| crystal | space group | case | method | computed band gap [eV] |
|---|---|---|---|---|
| C4H8N2O2S | P-1 | - | HSE06+D3 | 3.6 |
| Cu9Hg2Ge | P4/mmm | - | DFT-HSE06 | 0.0 |
| CoGaAl | P4_2/mmc | - | DFT-HSE06 | 0.0 |
| CoRuNi16 | C2/m | keeping the CoRuCu16 lattice | DFT-HSE06 | 0.0 |
| SrTe3 | P-421m | - | DFT-r2SCAN | 0.9 |
| Ag2ZnSiSSe3 | Cm | ordered, space group Cm, 67% unlike pairs | r²SCANh | 1.5 |
| C10H16O5 | P1 | P = 2 GPa | HSE06+D3 | 7.3 |
| Hf4SnS10 | C2/m | - | BEEF-vdW | 0.9 |